Calculated properties

At the rev-vdW-DF2 level, rhombohedral nickel phosphorus triselenide (R-3) (remark: not the ground state) shows a net magnetization of 0.17 μ_B/atom. At the HSE06 level, neutral Co_i in tetragonal Sc3CoIn2 (P4/mmm) (24-atom supercell) shows a DOS near EF (about ±0.4 eV) of 0.297 states/eV per atom, a spin polarization around the Fermi energy of 14.91 %, a net spin magnetization integrated over the cell of 4.057 μB and a largest on-site spin moment of 1.783 μB.